ordered MgTe<sub>0.25</sub>Se<sub>0.5</sub>S<sub>0.25</sub> in P-4m2, (114) face by r2SCAN+rVV10 → ionization potential (IP) 6.01 eV
ilmenite-type ZnMnO<sub>3</sub>, (0001) face by r²SCAN → ionization potential (IP) 6.13 eV
CdInAsS in Pmn21, (010) surface by r²SCAN → ionization potential (IP) 5.17 eV
TlFe<sub>2</sub>Cl<sub>6</sub> in P-31m, (10-10) face by r²SCAN → ionization potential (IP) 6.31 eV